Simulation summary

Nd2MgGe2 (P4/mbm, No. 127) by DFT-r2SCAN (remark: 4f moments left out) → magnetic moment 0.0 μB/atom
dimagnesium plumbide (P-62m, No. 189) by DFT-r2SCAN → magnetic moment 0.0 μB/atom